formula  symmetry  method  remark  result
TiNiSb  P6_3mc  r2SCAN+rVV10  -  energy relative to competing phases 60 meV per atom; N(EF) 0.42 per eV per atom
Au3Sn2Ge3As6  I-43m  r2SCAN meta-GGA  with spin-orbit coupling  energy relative to competing phases 58 meV per atom
(NO)(PF6)  P1  r2SCAN+rVV10  -  energy relative to competing phases -46 meV per atom
CdTe2  Cc  r2SCAN+rVV10  -  energy relative to competing phases 77 meV per atom
Li3PtGe2  P-3m1  r2SCAN meta-GGA  -  energy relative to competing phases 39 meV per atom; N(EF) 0.18 per eV per atom
La3CoO  Pnma  r2SCAN meta-GGA  -  energy relative to competing phases 38 meV per atom; N(EF) 0.49 per eV per atom
RbBiO3  Pm-3m  r2SCAN meta-GGA  with spin-orbit coupling  energy relative to competing phases 93 meV per atom
AtBr  Cmc21  r2SCAN+D4  with spin-orbit coupling  energy relative to competing phases 102 meV per atom